First-principles data

adsorbate-free Ru(0001), one impact of a neutral 25 eV H atom, incident along the normal, aimed at a point 0.1 Å from the highest Ru atom, on a line that passes 0.10 Å from Ru at the top and 1.48 Å from Ru 2.0 Å below the top, slab at 0 K, at the moment of the greatest force on the projectile; r2SCAN molecular dynamics (remark: the pseudopotentials make the closest collision's repulsion too high; one trajectory, not a mean; leaves out the loss to the electrons, which may be larger); force on the bombarding species 148.0 eV/Å; distance r from the incident particle to the nearest Ru atom 0.77 Å; projectile depth below the topmost host atom (negative if above) -0.76 Å; E$_{k}$(projectile) 0.44 eV
bare W(100), one impact of a neutral 15 eV He atom, incident along the normal, on a line that passes 1.87 Å from W at the top and 1.94 Å from W at the top, slab at 0 K, at the moment of the greatest force on the projectile; r2SCAN molecular dynamics (remark: one trajectory, not a mean); force on the bombarding species 48.1 eV/Å; distance r from the incident particle to the nearest W atom 1.15 Å; projectile depth below the topmost host atom (negative if above) 0.41 Å; E$_{k}$(projectile) 0.51 eV
adsorbate-free Cu(111), one impact of a neutral 75 eV Ar atom, incident along the normal, aimed at a point 0.1 Å from the highest Cu atom, on a line that passes 0.10 Å from Cu at the top and 1.36 Å from Cu 2.1 Å below the top, slab at 0 K, at the moment of the greatest force on the projectile; r2SCAN molecular dynamics (remark: the pseudopotentials make the closest collision's repulsion too high; one trajectory, not a mean); force on the bombarding species 192.1 eV/Å; distance r from the incident particle to the nearest Cu atom 1.14 Å; projectile depth below the topmost host atom (negative if above) -1.03 Å; E$_{k}$(projectile) 16.12 eV
(0001) surface of graphite, one impact of a neutral 14 eV Ar atom, incident at 45° from the normal, on a line that passes 1.90 Å from C at the top and 1.47 Å from C at the top, slab at 0 K, at the moment of the greatest force on the projectile; r2SCAN molecular dynamics (remark: one trajectory, not a mean); force on the bombarding species 12.2 eV/Å; distance r from the incident particle to the nearest C atom 2.09 Å; projectile depth below the topmost host atom (negative if above) -1.63 Å; E$_{k}$(projectile) 6.79 eV
p(2×2)-reconstructed clean Si(100) with buckled dimers, one impact of a neutral 5 eV F atom, incident along the normal, on a line that passes 1.79 Å from Si at the top and 0.84 Å from Si 1.4 Å below the top, slab at 0 K, at the moment of the greatest force on the projectile; r2SCAN molecular dynamics (remark: one trajectory, not a mean); force on the bombarding species 12.6 eV/Å; distance r from the incident particle to the nearest Si atom 1.45 Å; projectile depth below the topmost host atom (negative if above) -0.13 Å
fluorinated m-HfO$_{2}$($\bar{1}$11) (18.3 F/nm²), one impact of a neutral 5 eV Cl atom, incident along the normal, on a line that passes 1.14 Å from F 1.0 Å above the top and 1.30 Å from Hf 0.5 Å below the top, slab at 0 K, at the moment of the greatest force on the projectile; r2SCAN molecular dynamics (remark: one trajectory, not a mean); force on the bombarding species 5.7 eV/Å; distance r from the incident particle to the nearest F atom 1.88 Å; projectile depth below the topmost host atom (negative if above) -2.23 Å
Si0.5Ge0.5(100)-(2×1), with one Cl on each dimer atom, one impact of a neutral 25 eV Ar atom, incident along the normal, aimed at a point 0.1 Å from the highest atom, which is Cl, on a line that passes 0.10 Å from Cl 2.0 Å above the top and 0.75 Å from Ge at the top, slab at 0 K, at the moment of the greatest force on the projectile; r2SCAN molecular dynamics (remark: one trajectory, not a mean); force on the bombarding species 36.7 eV/Å; distance r from the incident particle to the nearest Cl atom 1.58 Å; projectile depth below the topmost host atom (negative if above) -3.31 Å; E$_{k}$(projectile) 3.97 eV
adsorbate-free Pt(111), one impact of a neutral 6.8 eV Xe atom, incident at 30° from the normal, on a line that passes 1.27 Å from Pt at the top and 1.59 Å from Pt at the top, slab at 0 K, at the moment of the greatest force on the projectile; r2SCAN molecular dynamics (remark: one trajectory, not a mean); force on the bombarding species 12.0 eV/Å; distance r from the incident particle to the nearest Pt atom 2.16 Å; projectile depth below the topmost host atom (negative if above) -1.76 Å; E$_{k}$(projectile) 2.36 eV
rearranged form of amorphous SiO2 with F, one impact of a neutral 35 eV Ar atom, incident along the normal, on a line that passes 0.56 Å from F 1.4 Å below the top and 0.92 Å from Si 2.3 Å below the top, slab at 0 K, at the moment of the greatest force on the projectile; r2SCAN molecular dynamics (remark: one trajectory, not a mean; a learned potential made the glass); force on the bombarding species 34.4 eV/Å; distance r from the incident particle to the nearest F atom 1.52 Å; projectile depth below the topmost host atom (negative if above) 0.25 Å
Mo(110), with half a layer of O in threefold hollows (2×1), one impact of a neutral 25 eV Ar atom, incident along the normal, aimed at a point 0.1 Å from the highest Mo atom, on a line that passes 1.77 Å from O 1.1 Å above the top and 1.78 Å from O 1.1 Å above the top, slab at 0 K, at the moment of the greatest force on the projectile; r2SCAN molecular dynamics (remark: one trajectory, not a mean); force on the bombarding species 56.6 eV/Å; distance r from the incident particle to the nearest Mo atom 1.58 Å; projectile depth below the topmost host atom (negative if above) -1.47 Å; E$_{k}$(projectile) 2.65 eV
monolayer of MoS2, one impact of a neutral 25 eV H atom, incident along the normal, aimed at a point 0.1 Å from the highest Mo atom, on a line that passes 1.77 Å from S at the top and 1.80 Å from S at the top, slab at 0 K, at the moment of the greatest force on the projectile; r2SCAN molecular dynamics (remark: one trajectory, not a mean); force on the bombarding species 123.0 eV/Å; distance r from the incident particle to the nearest Mo atom 0.80 Å; projectile depth below the topmost host atom (negative if above) 0.77 Å; E$_{k}$(projectile) 0.45 eV
a-Si$_{3}$N$_{4}$ with F and NH after structural rearrangement, one impact of a neutral 25 eV Ar atom, incident along the normal, aimed at a point 0.1 Å from the highest Si atom, on a line that passes 0.69 Å from F 0.6 Å above the top and 0.10 Å from Si 0.8 Å below the top, slab at 0 K, at the moment of the greatest force on the projectile; r2SCAN molecular dynamics (remark: one trajectory, not a mean; a learned potential made the glass); force on the bombarding species 25.8 eV/Å; distance r from the incident particle to the nearest F atom 1.61 Å; projectile depth below the topmost host atom (negative if above) -1.84 Å; E$_{k}$(projectile) 13.94 eV